At the r2SCAN level, Ba2Ni2Al (C2/c, monoclinic) shows a colour CIELAB (L*) of 78, a colour CIELAB (a*) of 1, a colour CIELAB (b*) of 2 and a colour CIELAB (C*) of 2. According to r2SCAN, TiTaMnRu (P4mm, tetragonal) has a colour CIELAB (L*) of 81, a colour CIELAB (a*) of -2, a colour CIELAB (b*) of -1 and a colour CIELAB (C*) of 2. According to r2SCAN, IrAgZn4 (C2/m, monoclinic) has a colour CIELAB (L*) of 77, a colour CIELAB (a*) of 6, a colour CIELAB (b*) of 2 and a colour CIELAB (C*) of 6. At the r2SCAN level, Sc4MnRh5 (P4/mmm, tetragonal) shows a colour CIELAB (L*) of 73, a colour CIELAB (a*) of 7, a colour CIELAB (b*) of 13 and a colour CIELAB (C*) of 15. According to r2SCAN+rVV10, Bi2AsS (R-3m, rhombohedral) has a colour CIELAB (L*) of 91, a colour CIELAB (a*) of -1, a colour CIELAB (b*) of -1 and a colour CIELAB (C*) of 2. According to r2SCAN, Sr2Ir3AuSn4 (P-4m2, tetragonal) has a colour CIELAB (L*) of 79, a colour CIELAB (a*) of -2, a colour CIELAB (b*) of 6 and a colour CIELAB (C*) of 6. According to r2SCAN, RhBiP (P2_1/c, monoclinic) has a colour CIELAB (L*) of 78, a colour CIELAB (a*) of -1, a colour CIELAB (b*) of -1 and a colour CIELAB (C*) of 2. According to r2SCAN, MgAuZn4 (F-43m, cubic) has a colour CIELAB (L*) of 88, a colour CIELAB (a*) of 0.00, a colour CIELAB (b*) of -3 and a colour CIELAB (C*) of 3.